Calculated properties

Calculations on EuAuAl6 (P4/mmm) with r2SCAN yield a theoretical band gap of 0.00 eV. Calculations on Y2NiCoO6 (R-3) with HSE06 yield a theoretical band gap of 1.75 eV. With HSE06, we obtain for Sr2UNpO6 (#14) a theoretical band gap of 2.19 eV. With HSE06, we obtain for LiZnGaF6 (#102) a theoretical band gap of 7.48 eV. With r2SCAN+rVV10, we obtain for Ta5S8 (#149) a theoretical band gap of 0.00 eV. With HSE06, we obtain for Na2AgYF6 (P21/c) a theoretical band gap of 4.80 eV. Calculations on RbInOSe (#26) with HSE06 yield a theoretical band gap of 2.56 eV. With HSE06, we obtain for CdSnSbP (#24) a theoretical band gap of 0.38 eV. With HSE06, we obtain for Na2TiGeS5 (Cmc21) a theoretical band gap of 2.14 eV. With r2SCAN, we obtain for Ti4GeSi7 (#2) a theoretical band gap of 0.00 eV. With HSE06, we obtain for Sr6Fe5O15 (#1) a theoretical band gap of 1.86 eV. Calculations on Ta2PdSe2S4 (#12) with r2SCAN+rVV10 yield a theoretical band gap of 0.00 eV.